DFT results

rutile SnO2 (P42/mnm, No. 136)
functional: DFT (PBEsol)
remark: of the electrons alone, at long wavelengths
refractive index n: 2.17
birefringence magnitude: 0.0701
measured: refractive index = 1.997 (tetragonal, 293 K), size of the birefringence = 0.097 (cassiterite (rutile), at 589 nm)

rock salt NaBr (Fm-3m, No. 225), geometry: r2SCAN-rVV10
functional: r²SCAN+rVV10 with independent particles and r²SCAN+rVV10's gap, at long wavelengths
refractive index n: 1.72
birefringence magnitude: 0.000
measured: refractive index = 1.642 (at 589 nm)

dysprosium gallium garnet (Dy3Ga5O12), crystal structure from r2SCAN with D4 dispersion
functional: DFT (r2SCAN)
remark: of the electrons alone, at long wavelengths
refractive index n: 1.96
birefringence magnitude: 0.000

calciotantite (CaTa4O11)
functional: r²SCANh
remark: of the electrons alone, at long wavelengths
refractive index n: 2.11
birefringence magnitude: 0.0578